DFT results

[transition-state theory on PBEsol with r²SCAN+rVV10's prefactor] single antimony adatom at a close-packed step of Ir(100) (remark: the same calculation in r2SCAN+rVV10 missed its lab check on barriers): rate per path of descending the step by a hop (25 °C) = 5.6e-11 s⁻¹, rate per path of descending the step by a hop (100 °C) = 2e-06 s⁻¹, rate per path of descending the step by a hop (250 °C) = 0.31 s⁻¹, rate per path of descending the step by a hop (400 °C) = 230 s⁻¹
[transition-state theory on PBEsol] a single Mn adatom at a B step (with a triangular microfacet) of Pd(111) (remark: the same calculation in r2SCAN+rVV10 missed its lab check on barriers): rate per path of descending the step by a hop (25 °C) = 3.1 s⁻¹, rate per path of descending the step by a hop (100 °C) = 770 s⁻¹, rate per path of descending the step by a hop (250 °C) = 410000 s⁻¹, rate per path of descending the step by a hop (400 °C) = 1.3e+07 s⁻¹